{"formula": "La-Pd-In compound LaPdIn", "sg": "P-62m", "case": "(10-10) facet, 6.6 Å film", "xc": "r²SCAN+SOC", "electronic DOS in a window of about ±0.2 eV centered on the Fermi energy [states/eV per atom]": 0.677}
{"formula": "Sc3RhGa3Si2", "sg": "P-62m", "xc": "hybrid DFT (HSE06)", "electronic DOS in a window of about ±0.2 eV centered on the Fermi energy [states/eV per atom]": 0.220}